| Compound | Space group | Case | Theory | Remark | Result |
|---|---|---|---|---|---|
| ordered CuTa0.5Nb0.5O3 | R-3 | periodic 1/1 multilayer | MACE-MPA-0 (machine-learned potential) | - | formation energy -2.05 eV per atom |
| CoNiY | Imma | - | PBEsol | - | calculated band gap 0.00 eV |
| Ni2PtCoFe2Pd2 | Pmmm | periodic 1/1 multilayer | EAM (force field) | - | bulk modulus 169 GPa |
| Cu3TeSe | Pm | 2 + 2 superlattice | PBE | - | calculated band gap 0.00 eV |
| InNiCuAg | P4/mmm | periodic 2/2 multilayer | PBE | - | formation energy 0.04 eV per atom |
| CoNi2Cu | P3m1 | - | rSCAN | - | calculated band gap 0.00 eV |
| PtPdAs4 | C2 | periodic 2/2 multilayer | PBEsol | doubtful: the k-points may have missed a band edge, or a crossing of bands | calculated band gap 0.51 eV |
| ordered Sr0.5Ca0.5H2 | P4/mmm | periodic 1/1 multilayer | HSE06 | - | calculated band gap 1.08 eV |